DFT results

SCAN+rVV10 predicts that a (111) slab of Mg-Pt compound MgPt3 in Pm-3m, No. 221 (thickness t = 4.5 Å) (remark: doubtful) has a density of states within about 0.2 eV of the Fermi level of 0.920 states/eV per atom.

GGA-PBEsol predicts that the (010) surface of Pd5Se4 in P21/c (9.2 Å film) has a calculated band gap of 0.00 eV.

HSE gives a (100) slab of V-Pd compound VPd7 in I4/mmm, No. 139 (thickness t = 3.9 Å) a density of states within about 0.2 eV of the Fermi level of 0.470 states/eV per atom.

HSE gives the (110) surface of Ba2PoMnO6 in Fm-3m (11.6 Å film) (remark: not the ground state) a magnetic moment of 0.30 μB/atom.